r²SCAN run on Sc4Pd2Ag (R-3m) finished: closest Sc–Pd contact distance = 2.76 Å, closest Sc–Ag contact distance = 2.91 Å
r²SCAN run on K2NaIrF6 (Fm-3m) finished: closest Ir–F contact distance = 2.01 Å, closest Na–F contact distance = 2.18 Å, closest K–F contact distance = 2.96 Å
r2SCAN+rVV10 run on tetragonal ZnInAlSe₄ (I4̄, tetragonal) finished: closest Al–Se contact distance = 2.40 Å, closest Zn–Se contact distance = 2.46 Å, closest In–Se contact distance = 2.60 Å
r2SCAN+rVV10 run on monoclinic NaLaI₄ (P2/m, monoclinic) finished: closest La–I contact distance = 3.12 Å, closest Na–I contact distance = 3.19 Å